DFT results

Ti2Rh in I4/mmm, biaxially strained by -1.2% in the (001) plane | HISS | ⟨v_F⟩ 5.571 10⁵ m/s | total energy per atom referenced to zero strain 4.450 meV atom⁻¹ | ⟨σ_∥⟩ (tension positive) -4.152 GPa
C14 ZrAl2 | HSEsol+SOC | average volume per atom 17 Å3/atom